AgInGa₂ (P2₁/m)
functional: r2SCAN meta-GGA
4s-projected electron count per Ga site in the occupied bands: 1.3
mean energy of the filled gallium 4s states measured from the Fermi level: -5.80 eV
4p-projected electron count per Ga site in the occupied bands: 2.0
mean energy of the filled gallium 4p states measured from the Fermi level: -3.60 eV

MgPd₂Al₂ (P4/mbm)
functional: r2SCAN meta-GGA
magnesium electric field gradient (V_zz): 2.64 ×10²¹ V/m²
quadrupole asymmetry parameter for magnesium: 0.00
magnitude of the Mg quadrupole coupling constant: 12.7 MHz
highest Mg NQR frequency: 3.81 MHz
palladium electric field gradient (V_zz): 4.89 ×10²¹ V/m²
quadrupole asymmetry parameter for palladium: 0.77

MgTi₂Ir₂CuAl₂ (P4̄m2)
functional: r2SCAN meta-GGA
stiffness coefficient c11: 311 GPa
stiffness coefficient c12: 67.8 GPa
stiffness coefficient c13: 150 GPa
stiffness coefficient c33: 220 GPa
stiffness coefficient c44: 115 GPa
stiffness coefficient c66: 34.1 GPa

ZrSi2 (P6222)
functional: r2SCAN meta-GGA
lightness in the CIE L*a*b* color space: 78
CIE 1976 a* coordinate: -1
yellowness (b*): 1
C* value in CIELAB color space: 2